PET-MAD-S 1.6+D3(BJ) (machine-learned potential) run on C5P4 [R3c] finished: formation energy = 1.2 eV/atom
DFT-LDA run on W2ZrPd4Ge2Si2 [Immm] (remark: doubtful: it includes the strain energy of another functional's geometry) finished: formation energy = -0.4 eV/atom